Calculated properties

Q: What does scalar-relativistic Hartree-Fock give for a two-atom system of uncharged Si and Sb in free space (lowest electronic state found, spin-unrestricted) (remark: the basis may hold a barely bound electron too tightly; unlike r2SCAN's)?
A: The excess of α over β electrons at an interatomic distance of 0.4 Å is 3.

Task: estimate the r2SCAN+rVV10 result for a full inhibitor layer of butylsilane (bound by SiH3(nBu) → SiC4H11* + ½ H2) on bare Cu(111) slab (1.48 nm² cell, 6.1 molecules per nm²) (remark: a denser layer of further products may form).
Answer: mean d(Si-Cu) of the bonds to the surface 2.40 Å, mean Bader (QTAIM) charge of a molecule's largest adsorbed fragment -0.04 e and dipole moment change per cell with respect to the uninhibited surface (positive end outward = positive) 1.17 e Å

Q: What does a mean-field microkinetic model on optB88-vdW//rev-vdW-DF2 (worse than guessing on published processes) give for thermal-mode ALD of NiAl, step 1 Ni(CH2CHCH2)2, step 2 AlI3, step 3 H2, on the NiAl(110) growth surface with both Al and Ni in the terminating layer (doses: 10 Pa for 2 s then 100 Pa for 10 s then 100 Pa for 10 s, with 5 s purges) (remark: this model missed its lab check; growth from the precursor alone may be false; the model has no sink for the precursor's carbon, so any that stays limits growth; self-limited growth, off the film's composition)?
A: The net growth per cycle (GPC) of Al at 400 °C is 1.5 atoms/nm² and the net growth per cycle (GPC) of Ni at 400 °C is 2.4 atoms/nm².

Q: What does PBE0-D3(BJ)//ωB97X-D3(BJ) give for the gas-phase reaction e + SnCl3(OAc) → SnCl3 + OAc⁺ + 2e with rearrangement of the cation (remark: not checked against measurements)?
A: The thermochemical threshold Eth(0 K) is 11.24 eV.

Task: estimate the scalar-relativistic r2SCAN result for a two-atom system of uncharged Co and Sb in free space (lowest electronic state found).
Answer: HOMO level at 2.2 Å separation -4.93 eV

Task: estimate the r2SCAN+rVV10 result for the reaction O-H* + SiH3(NSi2H6) → O-SiH3* + disilazane (first ligand exchange) on α-cristobalite SiO2(101) with 4.9 Q3 silanols (single Si-OH) per nm² (1.63 nm² cell).
Answer: d(H–N) at the TS (bond formed) 1.09 Å, d(Si–O) at the TS (bond formed) 2.40 Å, d(O–H) at the TS (bond cleaved) 1.56 Å, d(Si–N) at the TS (bond cleaved) 1.85 Å and lower bound on the imaginary frequency of the transition state 175 1/cm

Q: What does DFT-r2SCAN give for an O atom (bonded to 2 In and 2 Zn; 2.10 Å from the defect) at interstitial H (charge -1; as a hydroxyl; nearest metals Zn at 2.3 Å, In at 2.4 Å, Zn at 2.4 Å, Zn at 2.5 Å and Zn at 2.8 Å) in InGaZnO4 with an amorphous structure (remark: such values missed their lab check; a learned potential made the glass; it may ionize in a larger cell; metals trap two of the electrons, and in HSE06 such forms are almost never as stable as charge +1; includes a lasting rearrangement of the glass)?
A: The C_Q(¹⁷O) is 1.20 MHz and the EFG asymmetry parameter η is 0.33.

Q: What does optB88-vdW//rev-vdW-DF2 give for Rh(CH2CHCH2)(CO) adsorbed on Rh(211) (remark: the same calculation in rev-vdW-DF2 missed its lab check)?
A: The formation energy relative to Rh(s), CH4(g), H2O(g) and H2(g) is 2.36 eV.

Q: What does r2SCAN+rVV10 on rescaled PBEsol geometries give for the step along [010] on the (100) surface of Al [Fm-3m] (unreconstructed, one layer high, from the vicinal (501) surface with terraces 10.0 Å wide) (remark: this method missed its lab check; not converged with the slab's thickness or the k-mesh)?
A: The step energy per repeat unit along the edge is 253 meV and the step energy per unit length is 63.6 meV/Å.

Task: estimate the DFT-r2SCAN result for Cl at the coincidence-site interface joining Rh(111) to TiN(001) (most stable site, one solute atom per 1.00 nm², matched at 16:11 surface cells, rotated by 4.3°, TiN strained by 2.4% and -0.8%) (remark: an idealized interface, with no sites tried inside the TiN).
Answer: closest Cl-Rh separation at the solute atom 2.45 Å, closest Cl-Ti separation at the solute atom 2.48 Å, closest Cl-N separation at the solute atom 2.85 Å, Bader partial charge of the Cl impurity atom -0.56 e and Voronoi volume VV of solute Cl 15.0 Å3

Q: What does ωB97X-D3(BJ) give for gaseous InH(OEt)⁺ (singlet, cation of: ethoxohydridoindium)?
A: The ZPE correction is 2.092 eV.

Q: What does HISS give for a defect pair of a Sn-for-Hf substitution and a missing O atom (Sn_{Hf}–v_{O}) in m-HfO2 (on the O site with 3 Hf neighbours at a mean 2.08 Å, net spin 0 μB at charge +2 and 1 μB at charge +1, in a metastable form at charge +1) (remark: one charge is never the lowest (negative U); such values missed their lab check)?
A: The classical (Franck-Condon) emission energy for radiative electron capture at charge +2 is 0.85 eV and the vertical photoionisation energy for electron release from charge state +1 is 4.26 eV.

Q: What does RPBE on r2SCAN+rVV10 geometries give for a shorted metal-ferroelectric-metal structure of Pca2_1 Hf0.5Zr0.5O2(111) with Ru(0001) as top and bottom electrodes (6 cation planes thick, ordered alloy, hcp Ru strained to fit the film, abrupt single-domain model, polarization counted from cubic fluorite, with Si in place of all the outermost cations at its top interface) (remark: not checked against measurements)?
A: The up-minus-down polarization difference in n-type SBH, averaged over both electrodes is 0.25 eV and the energy per unit area for upward polarization relative to downward is -0.11 J/m2.

Task: estimate the PBEsol on r2SCAN+rVV10 geometries result for substitutional Sc_Zr defect at the (010) 180° domain wall of Pca2_1 ZrO2 (with the tetragonal pattern kept and the polar layers in register, charge -1, defect at (0, 0, 0) of the non-polar parent's cell, one defect per 54 Å² of wall) (remark: not checked against measurements; the wall slides freely from some places; uncorrected for its images' field, which can attract the wall).
Answer: Eb to the domain wall (positive if attractive) -0.001 eV

Task: estimate the r2SCAN+rVV10//rev-vdW-DF2 result for B adatom on Co(0001) (remark: the same calculation in rev-vdW-DF2 missed its lab check).
Answer: E_f (vs. BH3(g), H2(g)) -0.05 eV

Task: estimate the ωB97X-D3(BJ) result for the bimolecular oxidative-addition reaction between RuCl4(g) and H2(g) producing RuH2Cl4(g) (remark: a ground state's spin is unsure).
Answer: Hirshfeld charge of Ru in the first reactant 0.51 e

Task: estimate the DFT-r2SCAN result for N-vacancy-assisted migration of N-site Ag in TiAlN2 [I41/amd] (an ordered alloy).
Answer: q_Bader(Ag) at the transition state -0.97 e, Ag magnetic moment at the saddle point 0.0 μ_B, defect relaxation volume in the saddle-point configuration 20.5 Å3, shortest Ag-Al interatomic distance at the saddle point 2.32 Å, shortest Ag-Ti interatomic distance at the saddle point 2.35 Å and shortest Ag-N interatomic distance at the saddle point 2.59 Å

Task: estimate the HSE06 on r2SCAN geometries result for an O atom (bonded to 4 In; 2.66 Å from the defect) at an O vacancy (charge +2; the missing O was bonded to 4 In; nearest metals In at 2.5 Å, In at 2.6 Å, In at 2.6 Å, In at 2.8 Å and In at 3.3 Å) in amorphous In2O3 (remark: such values missed their lab check; a learned potential made the glass).
Answer: C_Q(¹⁷O) 3.73 MHz

Task: estimate the DFT-r2SCAN result for a defect pair of a Ga-for-Al substitution and an O-for-N substitution (Ga_{Al}–O_{N}) in AlN (charge +1).
Answer: Al Bader charge averaged over 2 atoms located 3.9 Å from the center of the defect 2.41 e and N Bader charge averaged over 2 atoms located 3.9 Å from the center of the defect -2.41 e

Q: What does PBEsol on rescaled r2SCAN geometries give for a self-supporting film (orientation (111), thickness 0.71 nm) of Ag [Fm-3m] (3 atomic layers) (remark: this method missed its lab check on elements' work functions)?
A: The work function Φ is 4.64 eV.

Task: estimate the DFT-r2SCAN result for Cu_Rh at the Σ3 (112)[1-10] STGB in CsCl-type RhAl (substituting on the most compressed Rh site, one solute atom per 0.87 nm²) (remark: not checked against measurements).
Answer: solute segregation energy, referenced to a substitutional site in bulk RhAl (negative values favour segregation) -0.09 eV

Q: What does DFT-r2SCAN give for a defect pair of a missing Zn atom and an interstitial H atom (v_{Zn}–H_{i}) in ZnO (charge -1, Cs symmetry, local vibrational mode: the highest of 5 found about its light atoms, mainly a stretch of O-H) (remark: further local modes may be missing)?
A: The Δω_harm (H→D at the defect) is -946.3 1/cm, the harmonic H/D frequency ratio with the defect's H replaced by D is 1.373 and the ¹⁶O → ¹⁸O isotope shift of the harmonic frequency for an O atom 0.98 Å from the defect H atom is -11.5 1/cm.

Task: estimate the LAK on r2SCAN geometries result for an O atom (bonded to 1 Ga and 2 Zn; to 1 In, 1 Ga and 1 Zn without the defect; 2.22 Å from the defect) at an O vacancy (charge 0; the missing O was bonded to 1 In, 1 Ga and 2 Zn; nearest metals Ga at 1.5 Å, In at 2.0 Å, Zn at 2.1 Å, Zn at 2.8 Å and Zn at 2.9 Å) in a-InGaZnO (In:Ga:Zn = 5:1:6) (remark: such values missed their lab check; a learned potential made the glass).
Answer: C_Q(¹⁷O) 4.14 MHz

Q: What does PBE0-D3(BJ)//ωB97X-D3(BJ) give for the removal of one chlorine atom from an isolated RuCl2(CO)3 molecule to leave RuCl(CO)3 (remark: not checked against measurements)?
A: The BDE at 0 K is 2.98 eV.

Q: What does RPBE//rev-vdW-DF2 give for dissociation of adsorbed Mo(cyclo[CCHCHCHCHCH]) into Mo* and cyclo[CCHCHCHCHCH]* on Mo(321) (remark: this method puts whole depositions too far uphill)?
A: The ΔEr (each adsorbed species calculated separately) is 0.39 eV.

Task: estimate the PBE0-D3(BJ)//ωB97X-D3(BJ) result for the gas-phase dissociative electron attachment e⁻ + SiH3(nBu) → SiH3⁻ + nBu (remark: not checked against measurements).
Answer: thermochemical threshold Eth(0 K) 2.14 eV

Task: estimate the DFT-HSE06 result for V_N near the Si3N4/Si(111) interface (2.9 Å into the amorphous Si3N4 from interface 2, at a site bonded to 3 Si) (remark: one site in one model).
Answer: net spin magnetic moment in charge state +1 0.00 μ_B and minimum Si–Si distance across the vacancy (q = +1) 2.31 Å

Q: What does PBE0-D3(BJ) give for the gas-phase reaction Mn(nacnac)2 → Mn(nacnac) + nacnac (nacnac: N,N'-dimethyl-2,4-pentanediiminato) (remark: not checked against measurements)?
A: The bond dissociation enthalpy (BDE) at 298 K is 396.3 kJ mol⁻¹ and the reaction entropy change at 298 K, 1 bar is 207 J/(mol K).

Q: What does rev-vdW-DF2//r2SCAN+rVV10 give for the reaction O-H* + MoO2Cl2 → O-MoO2Cl* + HCl on amorphous WO3 with 4.1 OH per nm² (a model of tungsten's native oxide) (1.46 nm² cell) (remark: not checked against measurements; one patch of a glass that a learned potential made; other bonds change too)?
A: The ΔEr for forming the adsorbed products from the non-interacting reactants is -0.27 eV, the reaction energy including product desorption, relative to the separated reactants is 0.10 eV and the by-product desorption energy is 0.37 eV.

Q: What does HSE06+rVV10 on r2SCAN+rVV10 geometries give for single W atom on freestanding 1H-MoS2 monolayer with an S divacancy formed by removing the top and bottom S atoms of one column (where it lands, in a periodic sheet of 79 atoms)?
A: The absolute HOMO level on the vacuum scale, atom side is -5.56 eV and the lowest unoccupied molecular orbital (LUMO) energy with respect to the vacuum on the atom's side of the sheet is -4.41 eV.

Task: estimate the RPBE//rev-vdW-DF2 result for Ru(CH3C(O)CHC(CH2)O)(acac)2 adsorbed on Ru(0001) precovered with 15.7 Si per nm² (1.59 nm² cell, acac: acetylacetonate) (remark: the same calculation in rev-vdW-DF2 missed its lab check on clean surfaces; close to its periodic image, so may depend on the cell's size; the search may have missed a lower arrangement of the layer; it binds differently on the clean surface).
Answer: change in adsorption energy relative to the clean surface (positive = weaker binding) -0.49 eV

Task: estimate the LAK on r2SCAN geometries result for a Zn atom (bonded to 4 O; 3.84 Å from the defect) at an O vacancy (charge +2; the missing O was bonded to 1 In and 3 Zn; nearest metals In at 2.0 Å, Zn at 2.4 Å, Zn at 2.4 Å, Zn at 2.5 Å and Zn at 3.1 Å) in a-InGaZnO (In:Ga:Zn = 1:1:4) (remark: such values missed their lab check; a learned potential made the glass).
Answer: ⁶⁷Zn quadrupolar coupling constant C_Q 16.8 MHz